Simulation summary

r2SCAN on r2SCAN+rVV10 geometries run on bare (110) surface of rutile TiO2, surface O atom (bonded to 2 Ti, and to Hf of the adsorbate; level with the adsorbate-free surface's top heavy atom; one of 2 alike) beside reacted Hf(NMe2)4 (split into C6H18HfN3 (on O and Ti) and C2H6N (on Ti)), adsorption density 0.87 nm⁻² (remark: other products may be lower) finished: atoms-in-molecules (AIM) charge on O in the ground state = -1.22 e, Bader charge of O with the core hole (hole charge included) = -0.78 e
RPBE//rev-vdW-DF2 run on the reaction SiH3Cl* → SiH2Cl* + H* on Si-terminated CoSi2(111) precovered with 0.7 iPr-dad per nm², 1.49 nm² cell, iPr-dad: 1,4-diisopropyl-1,4-diazabutadiene (remark: the saddle is mainly another motion than the bond's breaking; DFT didn't follow the whole path) finished: reverse Ea relative to isolated adsorbed products = 1.25 eV, saddle-point energy with respect to the gaseous reactant = 0.53 eV
CCSD(T)//ωB97X-D3(BJ) run on gas-phase dissociative ionization e⁻ + GeCl2(NHMe2) → GeCl2⁺ + HNMe2 + 2 e⁻ (remark: not checked against measurements) finished: 0 K thermochemical limit for the reaction = 11.36 eV
PBEsol on HSE06 geometries run on bixbyite indium oxide, substitutional Ir on the In site (IrIn), charge +1, spin 1/2, on the In site with 6 O at a mean 2.18 Å, about Ci symmetry, nucleus: In with 6 O at 2.13 to 2.24 Å, 3.35 Å from the atom with the most spin, mean of 2 alike (remark: the isotropic part lacks core polarization) finished: ¹¹⁵In isotropic hyperfine constant = -29.7 MHz, axial hyperfine parameter b for indium-115 (with A∥ = a + 2b) = 0.35 MHz
r²SCAN run on C at the coincidence interface of Cu(111) with Mo(110), one solute atom per 1.11 nm², matched at 10:8 surface cells, rotated by 5.3°, Mo strained by 0.3% and -1.7% (remark: not checked against measurements; an idealized interface, with no sites tried inside the Mo) finished: min E_seg vs. interstitial solute in bulk Cu (E_seg < 0: segregation favored) = -1.99 eV
harmonic transition-state theory on r2SCAN+rVV10//rev-vdW-DF2 run on the reaction Al(N(CH3)2)F* → AlF* + N(CH3)2* on Al-terminated Ni2Al3(10-11) (remark: the same calculation in rev-vdW-DF2 missed its lab check on barriers) finished: log10 of the forward rate constant in s⁻¹ at 200 °C = 3.8, log10 of the forward rate constant in s⁻¹ at 300 °C = 5.4, log10 of the forward rate constant in s⁻¹ at 400 °C = 6.5, log10 of the reverse reaction rate per site in s⁻¹ at unit coverages and 300 °C = 4.2
r2SCAN-D4/SMD//B3LYP-D4 run on aqueous-phase scission of the germanium–oxygen bond in Ge(OH)-OGeOH (a molecular model for GeO) by HF, 3 extra explicit H2O, [etchant] = 1 M, associative alternative to the lowest pathway found (remark: this method missed its lab check; rough, as a constrained structure stands in for a saddle) finished: free energy of activation ΔG_act (25 °C, max. rise from reactants or any prior minimum) = 26.8 kJ mol⁻¹
HSE run on baddeleyite (zirconia), complex of substitutional Sr on the Zr site and substitutional C on the O site (SrZr–CO), charge -1, spin 1/2, on the O site with 3 Zr at a mean 2.09 Å, about C1 symmetry, nucleus: O with 3 Zr at 2.07 to 2.10 Å, 2.76 Å from the atom with the most spin (remark: the sign means little, as η is near 1) finished: CQ(¹⁷O) = -0.92 MHz, η = 0.92